First-principles data

Task: estimate the r²SCAN+rVV10 result for rhombohedral Cd1 Cl6 Rb4 (R-3c, No. 167).
Answer: electron effective mass m* 0.51 m_0

Task: estimate the r2SCAN meta-GGA result for Li2Sc2NpS6 (C2/m).
Answer: electron effective mass m* 3.60 m_0

Q: What does r²SCAN+U give for monoclinic Ba2 F7 Mn2 O3 P1 (P2_1/c, No. 14)?
A: The electron effective mass m* is 0.53 m_0.

Task: estimate the r²SCAN+U+rVV10 result for beta-titanium tribromide.
Answer: electron effective mass m* 6.90 m_0